Computed values

| crystal | case | method | remark | result |
|---|---|---|---|---|
| a-SiO2 with an OH site density of 4.1 sites/nm² | reaction O-[C5H13O2Si]* + HfCl4 → O-HfCl3* + [C5H13O2Si]Cl at a full inhibitor layer of trimethoxy(propyl)silane (bound by Si(nPr)(OMe)3 + H* → SiC5H13O2* + CH4O; 2.8 per nm²), less one molecule per cell,, surface cell area 1.45 nm², p = 10 Pa | transition-state theory on HSE06-D3(BJ)//r²SCAN+rVV10 | not checked against measurements; an unconfirmed saddle; one patch of a glass that a learned potential made; the slab has a lower form; with estimated vibrations | log10 of the rate constant of the reaction from the adsorbed state in s⁻¹ (250 °C) -8.9 |
| gas-phase reaction Ti(nPr)(NMe2)3 → Ti(NMe2)3 + nPr | - | a collision-limit estimate on CCSD(T)//PBE0-D3(BJ) | not checked against measurements | log10 of an upper bound on the high-pressure rate constant in s⁻¹ (200 °C) -9.8; log10 of an upper bound on the high-pressure rate constant in s⁻¹ (300 °C) -4.6; log10 of an upper bound on the high-pressure rate constant in s⁻¹ (400 °C) -0.9 |